First-principles data

amorphous InGaZnO4 (cooled at 270 K/ps), In atom (neighbours O at 2.12, 2.25, 2.26, 2.28 and 2.30 Å; H at 1.90 Å; nearest metal Ga at 2.99 Å; 1.9 Å from the defect) at interstitial H (charge -1; as H on metal; nearest metals In at 1.9 Å, In at 1.9 Å, Zn at 2.9 Å, Ga at 3.1 Å and Zn at 3.7 Å); DFT-r2SCAN (remark: such values missed their lab check, which had only other elements; a learned potential made the glass; usually not the lowest form at this charge); quadrupole coupling C_Q of ¹¹⁵In -238 MHz; field-gradient asymmetry η 0.65
amorphous In-Ga-Zn oxide (In:Ga:Zn = 2:1:1), In atom (bonded to 6 O; 3.87 Å from the defect) at an O vacancy holding one H (charge -1; as H on metal; the missing O was bonded to 2 In and 1 Ga; nearest metals Ga at 1.5 Å, In at 1.7 Å, In at 2.3 Å, Ga at 3.8 Å and In at 3.9 Å); HSE06 on r2SCAN geometries (remark: such values missed their lab check, which had only other elements; a learned potential made the glass; metals trap two of the electrons, and in HSE06 such forms are almost never as stable as charge +1); quadrupole coupling C_Q of ¹¹⁵In 146 MHz
glassy In2O3, In atom (bonded to 6 O; 2.97 Å from the defect) at interstitial H (charge -1; as a hydroxyl; nearest metals In at 2.6 Å, In at 2.7 Å, In at 3.0 Å, In at 3.2 Å and In at 3.2 Å); LAK on r2SCAN geometries (remark: such values missed their lab check, which had only other elements; a learned potential made the glass; it may ionize in a larger cell; metals trap two of the electrons, and in HSE06 such forms are almost never as stable as charge +1; includes a lasting rearrangement of the glass; the sign means little, as η is near 1); quadrupole coupling C_Q of ¹¹⁵In 205 MHz
amorphous In-Ga-Zn oxide (In:Ga:Zn = 10:1:1), In atom (bonded to 5 O; 3.52 Å from the defect) (the lower in coupling of 2 such) at an O vacancy holding two H (charge 0; as two H on metals; the missing O was bonded to 2 In, 1 Ga and 1 Zn; nearest metals Ga at 2.2 Å, Zn at 2.2 Å, In at 2.2 Å, In at 2.3 Å and In at 3.6 Å); DFT-r2SCAN (remark: such values missed their lab check, which had only other elements; a learned potential made the glass); quadrupole coupling C_Q of ¹¹⁵In 90 MHz; field-gradient asymmetry η 0.45